Computed values

formula & method & remark & thermochemical threshold at 0 K [eV] \\
\hline
electron-impact ion-pair formation from gas-phase TaI$_5$ giving TaI$_4$⁺ and I⁻ & PBE0-D3(BJ)//ωB97X-D3(BJ) & not checked against measurements & 5.69 \\
the gas-phase dissociative ionization e⁻ + MgMe(NH2) → Mg(NH2) + CH3⁺ + 2 e⁻ & ωB97M-V//ωB97X-D3(BJ) & not checked against measurements & 12.60 \\
the gas-phase dissociative electron attachment e⁻ + TiCl(NH2) → TiCl + NH2⁻ & B2GP-PLYP-D3(BJ)//ωB97X-D3(BJ) & not checked against measurements & 3.41 \\
gas-phase ion-pair formation e⁻ + BH2(SiMe3) → BH(SiMe3)⁺ + H⁻ + e⁻ & B2GP-PLYP-D3(BJ)//ωB97X-D3(BJ) & not checked against measurements & 10.54 \\